Computed values

Task: estimate the r²SCAN result for Ni2PdCu6 (P-6m2).
Answer: mean atoms-in-molecules (AIM) basin volume for Ni 11.5 Å^3, mean atoms-in-molecules (AIM) basin volume for Pd 14.0 Å^3 and mean atoms-in-molecules (AIM) basin volume for Cu 11.6 Å^3

Q: What does r²SCAN give for Sr2Au3Zn4Ga (P-4m2)?
A: The Drude plasma frequency is 5.02 eV, the r.m.s. Fermi speed is 6.89 ×10⁵ m/s, the product of resistivity and mean free path is 14.6 ×10⁻¹⁶ Ω m², the min. plasma freq. is 3.45 eV, the maximum plasma frequency is 5.65 eV and the best-axis ρλ is 11.5 ×10⁻¹⁶ Ω m².